DFT results

CaVO2 (R-3m) | r2SCANh | net magnetic moment 0.00 μB per atom